alpha-Al$_{2}$O$_{3}$ (R$\bar{3}$c), N replacing O, overall spin moment 1 μB when the defect charge is 0, 0 μB when it is -1
functional: DD-r2SCAN
remark: from an extrapolated curve; such barriers missed their lab check, and real ones can be far lower
ΔE$_{b}$ for hole capture, q = -1 (classical, from potential energy curves along the configuration coordinate): 1.13 eV

bare β-Si3N4(0001), O atom (bonded to C, and to Si of the surface; one of 3 alike) of intact adsorbed W(CO)6, coverage 0.67 per nm²
functional: r2SCAN+rVV10
remark: the surface is metastable, as it has a lower form
length of the O–C bond: 1.39 Å
d(O–Si_surf): 1.63 Å
height z (z = 0 at the top heavy atom of the adsorbate-free surface): 0.8 Å

rutile SnO2 (P42/mnm), Ag on Sn's site, charge -1, spin 1, about D2h symmetry, nucleus: Sn with 6 O at 2.02 to 2.08 Å, 3.19 Å from the atom with the most spin, mean of 2 alike
functional: DD-PBE0 on HSE06 geometries
local spin population from Voronoi analysis: -0.001 electrons

polar orthorhombic HfO$_{2}$ (Pca2$_{1}$), Fe in an interstitial position
functional: r2SCAN
remark: a lower state may be missing
number of unpaired spins in charge state +5: 3
number of unpaired spins in charge state +4: 2
number of unpaired spins in charge state +3: 1
number of unpaired spins in charge state +2: 0.0
number of unpaired spins in charge state +1: 3
number of unpaired spins in charge state -1: 1

Ni2Si (Pnma), V on Ni's site, the lowest of the inequivalent sites
functional: PBEsol on r2SCAN geometries
remark: not checked against measurements
solution energy of V relative to bulk V and bulk Ni: 0.77 eV

bare MgO(100) surface, C atom (bonded to 3 H and Si; one of 2 alike) of intact adsorbed SiMe2(NMe2)2, adsorption density 0.71 nm⁻²
functional: HSE06 ΔSCF on r2SCAN+rVV10 geometries
remark: not checked against measurements
C 1s BE shift referenced to C attached to 3 H and one Si in BDMADMS vapor: -0.09 eV

dissociation of adsorbed H$_{2}$ into 2 adsorbed H on Ru(10$\bar{1}$5) precovered with 1.8 2,3-dimethylbutadiene per nm², 1.69 nm² cell, dmbd: 2,3-dimethylbutadiene
functional: harmonic transition-state theory on r2SCAN+rVV10//rev-vdW-DF2
remark: the same calculation in rev-vdW-DF2 missed its lab check on clean surfaces' barriers; an adsorbed state may be short-lived; it may split as it lands; no saddle was found on the path
decadic logarithm of the forward rate coefficient in s⁻¹ at 200 °C: 13.0
decadic logarithm of the forward rate coefficient in s⁻¹ at 300 °C: 13.1
decadic logarithm of the forward rate coefficient in s⁻¹ at 400 °C: 13.1

glassy GeSe, one He atom, most stable location in one simulation box, center-to-nearest-atom distance in undisturbed glass: 2.89 Å, shortest contact: He···Se 2.93 Å
functional: r2SCAN+rVV10
remark: not checked against measurements; a learned potential made the glass
gas insertion energy E$_{ins}$ (w.r.t. the free gas, negative for binding): 0.07 eV
zero-point correction to the dissolution energy: 0.03 eV

gas-phase dissociation NbCl5(NCMe)⁺ → NbCl4(NCMe) + Cl⁺, NCMe: acetonitrile
functional: ωB97M-V//ωB97X-D3(BJ)
remark: not checked against measurements
E$_{diss}$ at 0 K: 6.34 eV

V (Im$\bar{3}$m), B in an interstitial position, B$_{2}$H$_{6}$ and H$_{2}$ partial pressures of 1 bar each, compound formation neglected
functional: RPBE on rescaled r2SCAN geometries
remark: the same calculation in r2SCAN missed its lab check on heats of solution; run without spin, though r2SCAN would give the crystal moments; beyond the dilute limit, so only a formal value
common logarithm of the equilibrium B-to-host atom ratio in solid solution at 100 °C: 4.1
common logarithm of the equilibrium B-to-host atom ratio in solid solution at 400 °C: 4.8
common logarithm of the equilibrium B-to-host atom ratio in solid solution at 800 °C: 5.2

monoclinic ZrO2 (P21/c), C on O's site next to Si on Zr's site, charge +1, spin 1/2, on the O site with 4 Zr at a mean 2.21 Å, about C1 symmetry, nucleus: O with 1 Si at 1.65 Å and 2 Zr at 2.13 to 2.20 Å, 2.68 Å from the atom with the most spin
functional: r2SCAN on HSE06 geometries
remark: this charge is never the stable one; in a test radical the isotropic part was over 25% off the all-electron value
Fermi contact hyperfine coupling a$_{iso}$ of ¹⁷O: -4.80 MHz
uniaxial hyperfine constant b of the oxygen-17 nucleus (A∥ = a + 2b): -1.74 MHz

titanium silicide TiSi (Pnma), interstitial P (P$_\text{i}$) diffusion, highest TS for 3D diffusion, P coordination: 3 Si + 3 Ti, off-lattice host Ti
functional: r2SCAN
remark: rough, from a coarse k-mesh
defect relaxation volume: 22.5 Å3